First-principles data

With PBEsol on r2SCAN+rVV10 geometries, we obtain for a free-standing (100) film of 6 cation layers cut from polar orthorhombic (Pca21) HfO2 (polar axis c, with 1 NH3 taken up on each face per 25 Å² cell) (remark: not checked against measurements) a surface energy per unit area (mean of both faces, relative to the crystal and free NH3 at 0 K) of 0.83 J m⁻², a total energy referenced to the bulk monoclinic (P21/c) crystal and isolated NH₃ molecules at T = 0 K of 277.1 meV per cation, an E_rel of the parent crystal (reference: bulk monoclinic P21/c) of 60.0 meV per cation and a binding energy per adsorbed NH₃ relative to the pristine film (negative for favorable binding) of -1.272 eV.
Calculations on a free-standing (100) film of 6 cation layers cut from monoclinic (P21/c) Hf0.5Zr0.5O2 (Hf and Zr in alternate planes, with 1 × (O replaced by 2 Cl) on each face per 27 Å² cell) with one-shot HSE06 on r2SCAN+rVV10 orbitals and geometries (remark: not checked against measurements) yield a surface energy per unit area (mean of both faces, relative to the crystal and free HCl and H2O at 0 K) of 1.00 J m⁻², an energy with respect to the bulk monoclinic (P21/c) phase and isolated HCl and H₂O molecules at 0 K of 284.3 meV per cation, an E(products) − E(reactants) per O replaced by 2 Cl when the clean slab reacts with HCl and liberates H₂O of -1.237 eV and a shift in bulk-based ionization potential from the bare-slab value (averaged over both surfaces) of 1.18 eV.
With one-shot HSE06 on r2SCAN+rVV10 orbitals and geometries, we obtain for a free-standing (011) slab of polar orthorhombic (Pca21) ZrO₂ with 8 cation layers (polar axis [001], coverage of 1 H₂O per 38 Å² on each face, with 1 H⁺ per 38 Å² shifted from the positive face to the negative face) (remark: not checked against measurements) a surface energy per unit area (mean of both faces, relative to the crystal and free H2O at 0 K) of 0.75 J m⁻², a total energy referenced to the bulk monoclinic (P21/c) crystal and isolated H₂O molecules at T = 0 K of 283.3 meV per cation and an E_rel of the parent crystal (reference: bulk monoclinic P21/c) of 62.4 meV per cation.